compound	space group	functional	remark	r2SCAN dissociative adsorption energy of H2 (adjacent fragments) [eV]
anti-rutile Ti2N(110) surface	-	r2SCAN meta-GGA	on (110), nearest to Ti	-2.33
Al1 Mg2 Rh2(001) surface	I4/mmm, tetragonal	r2SCAN meta-GGA	on (001), nearest to Mg and Rh	-0.05